{"formula": "trigonal CrVS₂Se₂", "sg": "P3m1, no. 156", "xc": "rev-vdW-DF2", "unit cell dimension a [Å]": 3.174, "lattice parameter c [Å]": 12.24, "volumetric mass density [g/cm³]": 5.051, "mean distance to the closest neighbouring atom [Å]": 2.364}
{"formula": "ordered W₀.₅Mo₀.₅Te₂", "case": "two-dimensional crystal", "xc": "PBE", "E_vac − EF [eV]": 4.4}